Sr2MgGeN [P21/m, monoclinic] was studied in DFT (r2SCAN), where its formation energy equals -0.64 eV/atom. Ca4SiGe3 [Cm, monoclinic] was studied in DFT (PBEsol), where its density of states within about 0.2 eV of the Fermi level equals 0.475 states/eV per atom, its shear modulus (Hill average) equals 37.60 GPa, its Young's modulus (Hill average) equals 91.04 GPa, its Poisson's ratio (Hill average) equals 0.210, its longitudinal speed of sound in a polycrystal equals 5.373 km/s and its transverse speed of sound in a polycrystal equals 3.254 km/s. Within MACE-MPA-0 (machine-learned potential), Mg3CdZnSeTe4 [Cm] is found to have a shear modulus (Hill average) of 14.68 GPa, a Young's modulus (Hill average) of 38.98 GPa, a Poisson's ratio (Hill average) of 0.328, a longitudinal speed of sound in a polycrystal of 3.657 km/s, a transverse speed of sound in a polycrystal of 1.850 km/s and an elastic Debye temperature of 193.4 K. Ge3Si3C2 [Pmm2, orthorhombic] (-1.2% uniaxial strain along [001]) was studied in WC, where its density of states within about 0.2 eV of the Fermi level equals 0.038 states/eV per atom. Li2AgAsI6 [R-3] was studied in DFT (PBEsol), where its formation energy equals -0.79 eV/atom. Within DFT (r2SCAN), PuPd2Si2 [I4/mmm, tetragonal] (+2.4% biaxial strain in the (110) plane) is found to have a net magnetic moment of 0.00 μB/atom. LaIrBiO6 [P-31c, trigonal] was studied in SevenNet-l3i5 (machine-learned potential), where its lowest optical phonon at the zone centre (negative if imaginary) equals 58.42 cm⁻¹. Ba2UMnS6 [Fm-3m, cubic] (+0.5% uniaxial strain along [110]) was studied in hybrid DFT (HSE06), where its computed band gap equals 1.31 eV. Within WC, Y3PtCd2 [P-3m1, trigonal] is found to have a density of states within about 0.2 eV of the Fermi level of 0.623 states/eV per atom. RePd6Au2 [C2/m, monoclinic] was studied in MACE-MPA-0 (machine-learned potential), where its formation energy equals 0.07 eV/atom. Within DFT (LDA), Fe5GaSn2 [I4/mmm, tetragonal] (remark: doubtful: it relaxed to a cell whose proportions differ from the given one's by over 8%) is found to have a density of states within about 0.2 eV of the Fermi level of 0.798 states/eV per atom, a spin polarisation near the Fermi level of 5.95 %, a shear modulus (Hill average) of 102.6 GPa, a Young's modulus (Hill average) of 265.2 GPa, an elastic constant C11 of 312.6 GPa and an elastic constant C12 of 160.3 GPa. Ag3AuS2 [R32, rhombohedral] was studied in MACE-MPA-0 (machine-learned potential) (remark: without LO-TO splitting), where its highest zone-center phonon frequency equals 347 cm-1. PF3 (trifluorophosphine) [Ama2, orthorhombic] (at 2 GPa) was studied in DFT (LDA) (remark: doubtful), where its hole mass (harmonic mean over directions) equals 5.837 m_e. Hf2TiSiC4 [P3m1, trigonal] (P3m1 order with 30% unlike pairs) was studied in GLLB-SC, where its mean electron effective mass equals 0.80 m_e. Within HSE12s, ZrS (zirconium monosulfide) [P4/nmm, tetragonal] (-1% uniaxial strain along [100]) is found to have a density of states within about 0.2 eV of the Fermi level of 0.504 states/eV per atom and a mean Fermi velocity of 5.745 10⁵ m/s. Within PBEsol+DMFT, Mn2Cl2BrI [R3m, rhombohedral] (+0.5% uniaxial strain along [0001]) is found to have a largest lasting moment of a d shell in the paramagnet of 4.880 μB and a largest instantaneous moment of a d shell of 4.892 μB. RhAsS [Pmn21, orthorhombic] (on the lattice of CoAsS) was studied in DFT (r2SCAN), where its mean distance to the nearest neighbour equals 2.231 Å and its mean distance from the Rh site to its 6 nearest neighbours equals 2.314 Å. Within DFT (r2SCAN), Rb2ZnSnTe4 [I-42m, tetragonal] is found to have a hole mass (harmonic mean over directions) of 0.705 m_e. Within DFT (PBEsol), HfZrO4 (HZO) [Pmmn, orthorhombic] is found to have a computed band gap of 4.17 eV. Ba2ZrTiO6 [P4/mmm, tetragonal] was studied in DFT (PBEsol), where its density equals 6.213 g/cm³, its mean distance to the nearest neighbour equals 2.169 Å, its lattice constant a equals 4.096 Å, its lattice constant c equals 8.121 Å and its mean distance from the Ti site to its 6 nearest neighbours equals 2.010 Å. Mn3Co4Al [Cmmm] (Cmmm order with 42% unlike pairs) was studied in PET-OMat-S (machine-learned potential), where its formation energy equals -0.21 eV/atom. ScPd2Cd [Fm-3m, cubic] was studied in TM, where its formation energy equals -0.69 eV/atom. In4AgAl3 [P4/mmm, tetragonal] was studied in PET-MAD-S 1.6 (machine-learned potential), where its lowest optical phonon at the zone centre (negative if imaginary) equals 25.06 cm⁻¹. NaCuCdS2 [P3m1] (at 1.5 GPa) was studied in hybrid DFT (HSE06), where its computed band gap equals 1.31 eV.